First-principles data

When a neutral C monovacancy (V_C) in YFe2Ga2C in P4/mmm (simulation box of 24 atoms) is calculated with PBEsol+DMFT, the maximum long-time d-shell magnetic moment in the paramagnetic phase is 0.797 Bohr magnetons and the instantaneous d-shell moment (maximum over sites) is 1.928 Bohr magnetons.
We ran PBEsol+DMFT on a neutral Se self-interstitial (Se_i) in Cu6MnWSe8 in P-4m2 (simulation box of 32 atoms) and found that its maximum long-time d-shell magnetic moment in the paramagnetic phase is 4.242 Bohr magnetons and its instantaneous d-shell moment (maximum over sites) is 4.343 Bohr magnetons.
When a neutral Pt monovacancy (v_Pt) (site 1 of 5) in VPt12Au3 in P4/mmm (simulation box of 32 atoms) is calculated with PBEsol+DMFT, the maximum long-time d-shell magnetic moment in the paramagnetic phase is 0.477 Bohr magnetons and the instantaneous d-shell moment (maximum over sites) is 1.903 Bohr magnetons.
When Mn2CoZn(110) surface in P4mm (6.0 Å slab) is calculated with PBEsol+DMFT, the maximum long-time d-shell magnetic moment in the paramagnetic phase is 3.487 Bohr magnetons and the instantaneous d-shell moment (maximum over sites) is 3.630 Bohr magnetons.
When a 2D slab of TiSnPtSe6 in P312 (thickness 1 layer) is calculated with PBEsol+DMFT, the maximum long-time d-shell magnetic moment in the paramagnetic phase is 0.045 Bohr magnetons and the instantaneous d-shell moment (maximum over sites) is 1.414 Bohr magnetons.
When Se substituting for Bi in Cu2BiO4 in C2/c (1 in 4) is calculated with PBEsol+DMFT, the maximum long-time d-shell magnetic moment in the paramagnetic phase is 0.831 Bohr magnetons and the instantaneous d-shell moment (maximum over sites) is 0.949 Bohr magnetons.
We ran PBEsol+DMFT on CrFeSb4(110) surface in P2/m (8.3 Å slab) and found that its maximum long-time d-shell magnetic moment in the paramagnetic phase is 3.991 Bohr magnetons and its instantaneous d-shell moment (maximum over sites) is 4.122 Bohr magnetons.
When MgRuFeP2 in I-4m2 is calculated with PBEsol+DMFT, the maximum long-time d-shell magnetic moment in the paramagnetic phase is 0.262 Bohr magnetons and the instantaneous d-shell moment (maximum over sites) is 1.673 Bohr magnetons.
When a neutral Hf vacancy (site 1 of 2) in Hf4Nb2C3N3 in P2/m (24-atom cell) is calculated with PBEsol+DMFT, the maximum long-time d-shell magnetic moment in the paramagnetic phase is 0.107 Bohr magnetons and the instantaneous d-shell moment (maximum over sites) is 1.641 Bohr magnetons.
We ran PBEsol+DMFT on a neutral Al antisite on the Co site (Al_Co) (next to 8 Co and 4 Nb) in TiNbCo5Al in P4/mmm (simulation box of 32 atoms) and found that its maximum long-time d-shell magnetic moment in the paramagnetic phase is 0.229 Bohr magnetons and its instantaneous d-shell moment (maximum over sites) is 1.734 Bohr magnetons.
We ran PBEsol+DMFT on FeCoSn4(100) surface in I422 (9.5 Å slab) and found that its maximum long-time d-shell magnetic moment in the paramagnetic phase is 1.297 Bohr magnetons, its instantaneous d-shell moment (maximum over sites) is 2.051 Bohr magnetons and its quasiparticle mass enhancement 1/Z is 2.248.
When neutral He at an interstitial site (He_i) in MnFe6Ga in P-6m2 (simulation box of 24 atoms) is calculated with PBEsol+DMFT, the maximum long-time d-shell magnetic moment in the paramagnetic phase is 1.153 Bohr magnetons and the instantaneous d-shell moment (maximum over sites) is 2.368 Bohr magnetons.